PBE+D3(BJ) predicts that Nb2Mo2Se5Te3 (P3m1) has a D_calc of 7.249 g/cm3, a nearest-neighbor distance averaged over all atoms of 2.612 angstrom, a cell parameter a of 3.423 angstrom, a unit-cell edge length c of 26.09 angstrom and a Nb-site bond length averaged over the 6 nearest neighbours of 2.678 angstrom.
DFT-PBE gives Ba₂TiSnO₆ (#225) a D_calc of 6.468 g/cm3, a nearest-neighbor distance averaged over all atoms of 2.187 angstrom, a cell parameter a of 8.202 angstrom and a Ba-site bond length averaged over the 3 nearest neighbours of 2.900 angstrom.
DFT-PBE predicts that Ni₆BPb₂ (#189) has a D_calc of 10.49 g/cm3, a nearest-neighbor distance averaged over all atoms of 2.281 angstrom, a cell parameter a of 6.666 angstrom, a unit-cell edge length c of 3.197 angstrom and a Pb-site bond length averaged over the 9 nearest neighbours of 2.739 angstrom.
DFT (LDA) predicts that MoCo₃Si₈ (#65) has a D_calc of 5.239 g/cm3, a nearest-neighbor distance averaged over all atoms of 2.294 angstrom, a cell parameter a of 7.390 angstrom, a cell parameter along the b axis of 11.75 angstrom, a unit-cell edge length c of 3.631 angstrom and a Mo-site bond length averaged over the 8 nearest neighbours of 2.485 angstrom.
PBE+D3(BJ) predicts that MoWS₃Se (#156) has a D_calc of 7.021 g/cm3, a nearest-neighbor distance averaged over all atoms of 2.426 angstrom, a cell parameter a of 3.182 angstrom, a unit-cell edge length c of 24.55 angstrom and a W-site bond length averaged over the 6 nearest neighbours of 2.440 angstrom.
DFT-PBEsol gives Li₂NbBiO₆ (#146) (ordered R3 structure with 60% unlike-atom pairs) a D_calc of 5.602 g/cm3 and a nearest-neighbor distance averaged over all atoms of 1.927 angstrom.
DFT-PBE predicts that Pb₂ZrTiO₆ (#99) ((100) in-plane biaxial strain of -3.6%) has a D_calc of 7.906 g/cm3, a nearest-neighbor distance averaged over all atoms of 2.065 angstrom, a min. Pb–1NN distance of 2.479 angstrom, a longest Pb–X distance (X = first-shell neighbor) of 2.557 angstrom and a perpendicular strain ε⊥ along the (100) normal of 2.873 %.
PBE+D3(BJ) predicts that MoSTe (#186) has a D_calc of 6.981 g/cm3, a nearest-neighbor distance averaged over all atoms of 2.515 angstrom, a cell parameter a of 3.317 angstrom, a unit-cell edge length c of 12.76 angstrom and a Mo-site bond length averaged over the 6 nearest neighbours of 2.565 angstrom.